GdOsRhSi₂ [No. 119]
functional: r2SCAN
calculated bandgap: 0.00 eV

Li3NpBr8 [C2/m]
functional: r2SCAN+rVV10
calculated bandgap: 0.42 eV

C₆H₆KLiO₇ [No. 2]
functional: HSE06
calculated bandgap: 6.29 eV

K₂NaMoO₄ [No. 82]
functional: HSE06
calculated bandgap: 2.23 eV

Ag₅Ga₄ [No. 139]
functional: r2SCAN
calculated bandgap: 0.00 eV

Pb(HF₂)F₃ [No. 15]
functional: HSE06
calculated bandgap: 4.33 eV

CsTlTeF₆ [No. 143]
functional: HSE06
calculated bandgap: 5.45 eV

K₂PdH₄ [No. 139]
functional: HSE06
calculated bandgap: 3.91 eV

KCrHfS₄ [No. 6]
functional: HSE06
calculated bandgap: 2.21 eV

Ag4Au [C2/m]
functional: r2SCAN
calculated bandgap: 0.00 eV

Rb₂V₄O₉ [No. 84]
functional: HSE06
calculated bandgap: 3.80 eV

Th3NbN6 [Cmc21]
functional: HSE06
calculated bandgap: 0.00 eV

RhPd₂Bi [No. 123]
functional: HSE06
calculated bandgap: 0.00 eV

Sr3CePu2N6 [C2/m]
functional: HSE06
calculated bandgap: 1.35 eV

C₁₆H₁₆N₂O₅S [No. 4]
functional: HSE06
calculated bandgap: 3.95 eV

gamma′-Fe4N [Pm-3m]
functional: r2SCAN
calculated bandgap: 0.00 eV